We ran DFT-r2SCAN on NbRuP [F-43m] and found that its ε_s is 32.8.